r²SCAN+rVV10 shifted to the HSE06 gap predicts that monoclinic calcium ytterbium iodide (CaYbI4) [P2/m] has a refractive index extrapolated to infinite wavelength of 1.90, an optical dielectric constant of 3.59, an index of refraction at 589 nm of 1.95, a double refraction at long wavelengths of 0.052, a refractive-index anisotropy at 589 nm of 0.074 and an Abbe number (νd) of 18.
r²SCAN predicts that orthorhombic intermetallic MgPd5Al2 [Pbam] has an average volume per atom of 14.6 Å3/atom.
r²SCAN predicts that rhombohedral cesium copper iridium fluoride (Cs2Cu3IrF12) [R-3m] has a VB effective density of states at 300 K of 4.2e+20 cm⁻³, a splitting between the top valence band and the next same-spin band of 0.00 eV and a separation of the valence-band edges of the two spin channels of 0.08 eV.
r²SCAN predicts that tetragonal Nd4Na5Ge4O16F [I-4] has a m*_DOS (electrons) of 0.47 m_e, an effective density of states in the conduction band at 300 K of 8e+18 cm⁻³, a splitting between the lowest and second-lowest conduction bands of 1.48 eV, an effective mass of a hole (m*h) of 12 m_e, a m*_DOS,h of 12 m_e and a VB effective density of states at 300 K of 1e+21 cm⁻³.
r²SCAN predicts that tetragonal cadmium aluminum rhodium oxide (CdAlRhO4) [P4122] has an average atomic basin volume of cadmium from Bader analysis of 16.0 Å3, an average atomic basin volume of aluminum from Bader analysis of 3.2 Å3, an average atomic basin volume of rhodium from Bader analysis of 12.6 Å3 and an average atomic basin volume of oxygen from Bader analysis of 11.6 Å3.
r²SCAN+rVV10 predicts that monoclinic barium palladium platinum chloride (Ba4PdPtCl2) [P2/m] has a Ba 5d projected DOS at the Fermi level (states/eV per Ba atom) of 0.88, a Pd 4d projected DOS at the Fermi level (states/eV per Pd atom) of 0.032, a Pt 5d projected DOS at the Fermi level (states/eV per Pt atom) of 0.036 and a Cl 3p projected DOS at the Fermi level (states/eV per Cl atom) of 0.077.
r²SCAN+rVV10 predicts that tetragonal SnAgBaNaSe4 [I-4] has a principal component of the electric field gradient at the selenium site of 28.9 ×10²¹ V/m² and an asymmetry parameter η of the Se EFG tensor of 0.23.
r²SCAN+rVV10 gives monoclinic C16H14OS [Pc] a me* (3° from a*) of 2.4 m_e, an electron effective mass along the b axis of 7.1 m_e and a me* at 3° from c of 33 m_e.